Simulation summary

Within rev-vdW-DF2, the band of the C-C stretch of CH3 bonded to C (mixed with the N-C stretch of CH3 bonded to N; the higher in wavenumber of 2 such; 2 modes per cell) at the reacting site after the step N-H* + Hf(NEtMe)4 → N-Hf(NEtMe)3* + HNEtMe on α-cristobalite SiO$_{2}$(101) with a surface NH$_{2}$ density of 4.9 nm⁻² (simulation cell of 1.6 nm²) (remark: one of several forms of this termination; the product may have lower forms) is found to have a ⟨d⟩ of the stretching bonds of 1.527 Å.
The band of the symmetric C-H stretch of CH3 bonded to Si (one mode per cell) at the reacting site after the step SiH3CH3(g) → SiH2CH3* + H* (at two bonded surface atoms (bare Ge and bare Ge)) on otherwise hydrogen-terminated Si(110) surface (simulation cell of 1.3 nm²) was studied in r2SCAN+rVV10 (remark: the product may have lower forms), where its ⟨d⟩ of the stretching bonds equals 1.094 Å and its interatomic force constant along the bond axis, from the Cartesian Hessian equals 30.3 eV/Å².
Within r2SCAN+rVV10, the band of the Hf-O stretch of OH bonded to Hf (one mode per cell) at the reacting site before the step O-H* + Si(nPr)Cl3 → O-Si(nPr)Cl2* + HCl on hydroxylated m-HfO$_{2}$($\bar{1}$11) surface (OH coverage: 2.3 nm⁻² terminal, 2.3 nm⁻² bridging) (simulation cell of 1.3 nm²) is found to have a ⟨d⟩ of the stretching bonds of 2.037 Å and an interatomic force constant along the bond axis, from the Cartesian Hessian of 12.6 eV/Å².
The band of the Si-O stretch of OH bonded to Si (one mode per cell) at the reacting site after the step O-H* + SiMe3(NMe2) → O-SiMe3* + HNMe2 on β-Si$_{3}$N$_{4}$(0001) surface terminated with 6.0 OH and 6.0 NH per nm² (simulation cell of 1.5 nm²) was studied in PBEsol (remark: the product may have lower forms), where its ⟨d⟩ of the stretching bonds equals 1.640 Å.